Computed values

1. Al2PO5 (space group #2): r²SCAN (remark: doubtful) hole effective mass (harmonic mean over directions) 4.998 mₑ
2. TaW (space group Cmmm), (010) surface, 4.6 Å film: PBEsol density of states within about 0.2 eV of the Fermi energy 1.292 states/eV per atom